CrAl8 (No. 139), neutral antisite chromium on the aluminum sublattice (next to 11 Al and 1 Cr), chromium-rich, 27 atoms/cell / r2SCAN meta-GGA / formation energy: -0.30 eV
ordered Sn0.25Ge0.75Te (No. 6), neutral antisite tin on the tellurium sublattice (site 4 of 4), 32-atom supercell, referenced to the pure elements / rSCAN (remark: doubtful: it includes the strain energy of another functional's geometry) / formation energy: 1.32 eV
LiCrBr4, neutral Cr-on-Li antisite in a sheet, 36-atom cell, from the pure elements / r2SCAN meta-GGA / formation energy: 1.53 eV
Ti2TaRu6Al3 (No. 164), neutral titanium monovacancy, 36-atom supercell, referenced to the pure elements / r2SCAN+D3(BJ) / formation energy: 5.48 eV
TiFeSi (No. 62), neutral iron monovacancy, 24-atom supercell, referenced to the pure elements / r2SCAN+rVV10 / formation energy: 1.78 eV
MgY2HfO6 (R3), neutral Y vacancy (site 2 of 2), 40-atom cell, from the pure elements / GGA-PBEsol / formation energy: 13.03 eV
Ga2Al5BAs8 (Fmm2), neutral Al-on-As antisite (site 1 of 4), 32-atom cell, from the pure elements / BEEF-vdW (remark: doubtful: it includes the strain energy of another functional's geometry) / formation energy: 2.97 eV
Co3Ni3Si4 (No. 25), neutral nickel monovacancy (next to 2 Co, 3 Ni and 6 Si), 30-atom supercell, referenced to the pure elements / HSE06 hybrid DFT (remark: doubtful: it includes the strain energy of another functional's geometry) / formation energy: 1.59 eV